Calculated properties

HSE03 gives orthorhombic Ba$_{2}$YPd$_{3}$Sb$_{4}$ (C222) a density of states within about 0.4 eV of the Fermi energy of 0.329 states/eV per atom.